additional Si adatom on Mo(110) already carrying 11.4 Si atoms/nm² (slab area 1.75 × 10⁻¹⁴ cm² per cell) was studied in rev-vdW-DF2, where its sum of net atomic Bader charges over the adsorbate equals 0.02 e, its ΔWF on adsorption equals -0.11 eV and its wavenumber of the stiffest harmonic adsorbate mode equals 300 cm⁻¹.
Within PBEsol (partly with r²SCAN force constants) + T-matrix and Boltzmann transport, the point defect Pᵢ in 3C-silicon carbide (F-43m) (defect charge +1, carrier-phonon scattering not included) (remark: the same calculation in r2SCAN missed its lab check on dopants that give free carriers; the defect's scattering is probably a little low; may not be converged in the phonon mesh; from a small supercell, whose images affect the defect strongly) is found to have a critical defect density nc for a 10% loss of lattice thermal conductivity (LTC) at 300 K of 2e+18 cm⁻³ and a critical defect density nc for a 50% loss of lattice thermal conductivity (LTC) at 300 K of 3.8e+19 cm⁻³.
The point defect Al_Zn in sphalerite zinc selenide (defect charge +1, carrier-phonon scattering not included) was studied in r²SCAN + T-matrix and Boltzmann transport (remark: this method missed its lab check on dopants that give free carriers; the defect's scattering is probably a little low), where its critical defect density nc for a 10% loss of lattice thermal conductivity (LTC) at 300 K equals 7.4e+19 cm⁻³.
CH₄ at Si-terminated MoSi₂(112) (tetragonal polymorph) precovered by 6.5 CH₃ per nm² (slab area 1.24 × 10⁻¹⁴ cm² per cell) was studied in optB88-vdW//rev-vdW-DF2 (remark: the same calculation in rev-vdW-DF2 missed its lab check on clean surfaces; the surface itself rearranges; the layer has a lower arrangement that the search missed; may include a further rebuilding of the surface), where its Ead (negative = bound) equals -0.19 eV and its change in adsorption energy relative to the clean surface (positive = weaker binding) equals -0.01 eV.
Rh on Ga's site in wurtzite GaN (P63mc) (charge +1, spin 1/2, about C1 symmetry, nucleus: Ga with 4 N at 1.93 to 1.94 Å, 3.27 Å from the atom with the most spin) was studied in r²SCAN on HSE06 geometries (remark: the isotropic part lacks core polarization; in a test radical the isotropic part was over 25% off the all-electron value), where its ⁶⁹Ga isotropic hyperfine coupling equals 22.4 MHz and its axial hyperfine coupling constant b of ⁶⁹Ga (with A∥ = a + 2b) equals 4.17 MHz.
Within DFT (LDA), an AP-stacked bilayer of GaSe-structured InTe with the AbbA BaaB stacking sequence (stacking listed bottom to top, anions in uppercase) (remark: not checked against measurements) is found to have an interlayer gap Δz between the interfacial atomic planes of 3.165 angstrom, a wavenumber of the rigid-layer shear mode of 12.2 cm⁻¹ and a rigid-layer compressional mode frequency of 22.7 cm⁻¹.
Within DD-r²SCAN, Zr_Si-Oᵢ in α-quartz silica (P3₂21) (total spin moment of 1 μB in the -1 charge state and 0 μB in the -2 charge state, with a metastable structure in the -1 charge state) (remark: such values missed their lab check) is found to have an emission FWHM at 0 K for electron capture in charge state -1 of 0.75 eV and an emission bandwidth at 0 K for hole capture by a center of charge -2 of 0.73 eV.
One Ne atom in amorphous-phase InGaZnO₄ (lowest-energy interstitial site of one cell, centre 1.12 Å from the nearest pristine host atom, shortest contact with the host Ne···O 2.58 Å, static configuration) was studied in r²SCAN+rVV10 (remark: a learned potential made the glass; bonds of the glass change), where its atoms-in-molecules (AIM) charge on neon equals -0.04 e, its displacement of the most displaced atom of the amorphous host equals 1.75 angstrom, its E_strain (glass) equals 0.40 eV and its residual strain energy after gas removal equals 0.38 eV.
the gas-phase ion-pair formation e⁻ + Co(CO)2(NO)(NMe3) → Co(CO)(NO)(NMe3)⁻ + CO⁺ + e⁻ was studied in r²SCAN-D4//ωB97X-D3(BJ) (remark: not checked against measurements), where its thermodynamic energy threshold E_thr at 0 K equals 15.11 eV.
adsorbed CH₃CH₂CH₂CH₂ on θ-CuAl₂(101) with mixed Al/Cu termination was studied in rev-vdW-DF2, where its sum of net atomic Bader charges over the adsorbate equals -0.69 e, its work function shift on adsorption at 1 adsorbate per 1.41 nm² equals -0.17 eV and its wavenumber of the stiffest harmonic adsorbate mode equals 3000 cm⁻¹.
An O atom (neighbours Ga at 1.85 Å (which has 4 O), Zn at 1.94 Å (4 O), In at 2.14 Å (6 O)) in non-crystalline In–Ga–Zn oxide with [In]:[Ga]:[Zn] = 5:1:6 (no defects, quench #7, broadening = 1 eV, energy calibrated to expt. ZnO peak) was studied in r²SCAN with a full core hole (remark: not checked against measurements; a learned potential made the glass), where its O K-edge absorption cross section at the 1st of 2 peaks equals 1.12 Mb and its maximum cross-section σ_max of O K-edge absorption peak 2 of 2 equals 0.93 Mb.
An O atom (bonded to 2 In and 1 Ga; 2.78 Å from the defect) at an O vacancy holding one H (charge +1; as H on metal; the missing O was bonded to 4 In; nearest metals In at 2.2 Å, In at 2.4 Å, In at 2.6 Å, In at 2.7 Å and Ga at 2.9 Å) in amorphous In-Ga oxide (In:Ga = 3:1) was studied in HSE06 on r²SCAN geometries (remark: such values missed their lab check; a learned potential made the glass), where its ¹⁷O NMR quadrupolar coupling parameter C_Q equals 4.64 MHz.
The point defect C_Al in ordered AlSb₀.₅As₀.₅ (P-4m2) (ordered phase of the alloy) was studied in DD-RSH-CAM, where its minimum C–As interatomic distance in charge state +1 equals 2.13 angstrom, its off-center displacement of C (charge state +1) equals 0.03 angstrom, its minimum C–As interatomic distance in charge state 0 equals 2.19 angstrom, its off-center displacement of C (charge state 0) equals 0.03 angstrom, its minimum C–As interatomic distance in charge state -1 equals 2.28 angstrom and its off-center displacement of C (charge state -1) equals 0.02 angstrom.
Within HSE06 on r²SCAN geometries, an O atom (bonded to 3 Ga; 3.30 Å from the defect) at an O vacancy holding one H (charge -1; as H on metal; the missing O was bonded to 3 In and 1 Ga; nearest metals Ga at 1.8 Å, In at 2.2 Å, In at 2.4 Å, In at 2.7 Å and Ga at 2.8 Å) in amorphous In-Ga oxide (In:Ga = 1:2) (remark: such values missed their lab check; a learned potential made the glass; metals trap two of the electrons, and in HSE06 such forms are almost never as stable as charge +1; includes a lasting rearrangement of the glass) is found to have a ¹⁷O NMR quadrupolar coupling parameter C_Q of 4.08 MHz.
Within PBEsol ΔSCF on r²SCAN+rVV10 geometries, a C atom (in C8H8O2Ru; bonded to H, 2 C and Ru; C-C 1.43 to 1.51 Å, C-Ru 2.23 Å; one of 2 alike) of the adsorbed product of the step Ru(chd)(CO)3 → Ru(chd)(CO)2* + CO (chd = 1,3-cyclohexadiene) on β-Si₃N₄(0001) surface with 6.0 NH₂ and 6.0 NH groups per nm² (adsorption density 0.67 nm⁻²) (remark: not checked against measurements; the product may have lower forms) is found to have a core-level C 1s binding-energy shift (relative to C bonded to H, 2 C and Ru in gaseous Ru(chd)(CO)3, C-C 1.43 to 1.51 Å, C-Ru 2.22 Å) of -2.18 eV.
Within DFT-HSE06, Ca on Al's site next to Zr on Al's site in alpha-Al2O3 (R-3c) (charge +1, spin 1/2, about C1 symmetry, nucleus: O with 3 Al at 1.86 to 1.93 Å, 1 O at 2.12 Å and 1 Ca at 2.13 Å, 2.12 Å from the atom with the most spin) is found to have an integrated p spin density inside the atomic PAW sphere of 0.370 electrons.
The point defect Bᵢ in c-boron nitride (spin magnetic moments of 0 and 1 μB in charge states +3 and +2, respectively) was studied in DD-r²SCAN (remark: one charge is never the lowest (negative U); one vibration describes it poorly; other motions may carry the capture; from an extrapolated curve; such barriers missed their lab check, and real ones can be far lower), where its Marcus-theory energy barrier to hole capture, initial charge +2 equals 0.07 eV.
Within r²SCAN+rVV10 on rev-vdW-DF2 geometries, an ordered monolayer of the phosphonic acid C11H26NO3P (R-PO(OH)2 → RPO3H* + ½ H2, R = 11-aminoundecyl) on adsorbate-free Cu(100) surface (Γ = 5.26 molecules nm⁻², 2/cell) (remark: this kind of calculation missed its lab check; such changes were mostly too negative; a proton has passed between the heads, so the equation gives their average form) is found to have a work function shift relative to the uncoated surface of -1.01 eV.
the aqueous reaction NH2OH + GeH(OH)(GeH3)2 → GeH(OH)(GeH3)(ONH2) + GeH4 (undissociated molecules at 1 mol/L in pure water, no explicit solvent) was studied in r²SCAN-D4/SMD//B3LYP-D4 (remark: checked against only a few measurements), where its ΔG at 25 °C equals -8.8 kJ mol⁻¹.
Within ωB97M-V//ωB97X-D3(BJ), Y(iPr)Cl₂ + e⁻ → YCl₂⁻ + (CH3)2CH• (gas phase) (remark: not checked against measurements) is found to have a thermodynamic energy threshold E_thr at 0 K of 1.07 eV.
the reaction Ru(cymene)(chd)(g) + 5 CH3CH(CH3)OH(g) → Ru(s) + 5 CH3C(CH3)O(g) + 8 C2H4(g) (chd: 1,3-cyclohexadiene, cymene: p-cymene) was studied in rev-vdW-DF2 (remark: this method missed its lab check, putting depositions too far uphill), where its reaction energy (electronic) equals 6.63 eV, its reaction free energy at 200 °C with each gas at 1 bar equals -0.34 eV, its reaction free energy at 300 °C with each gas at 1 bar equals -1.62 eV and its reaction free energy at 400 °C with each gas at 1 bar equals -2.88 eV.
Within DFT-HSE06, S on Si's site next to S on Si's site in diamond cubic Si (Fd-3m) (charge +1, spin 1/2, about D3d symmetry) (remark: probably depends on the cell's size; sensitive to the k-mesh) is found to have a total net spin on sulfur atoms of 0.04 electrons and a total net spin on silicon atoms of 0.96 electrons.
Within DFT-HSE06, Ga_Hf near the a-HfO₂/a-In₃GaZn₂O₈ interface (6-coordinated site (all O) in amorphous HfO₂, 5.8 Å away from interface 2) (remark: one site in one model; a metastable level; involves a charge at which the stack's own anions bond to each other; this method missed its lab check; includes rebonding) is found to have a configuration coordinate displacement ΔQ for the +1/0 transition of 11.8 amu^½ Å.
The reaction Y-O + NH3 → Y-NH2 + H-O of one molecule with one Y-O bond in amorphous-phase Y₂Si₂O₇ (for one 2.3 Å Y–O linkage taken as typical, its attacked Y having 7 bonds to O and its outgoing O bridging 4 Y at 98°, 105° and 125° to the linkage) was studied in r²SCAN on r²SCAN+rVV10 geometries (remark: barely checked against measurements; a learned potential made the glass; other bonds change too; probably about 0.2 eV too low, to judge by coupled cluster on molecules; the search is unsure in glasses with a metal; the attacked bond doesn't fully break), where its barrier height ΔE‡ relative to the infinitely separated molecule and glass equals 2.72 eV and its barrier to reaction from the molecule's energetically most favourable state beside the bond equals 2.78 eV.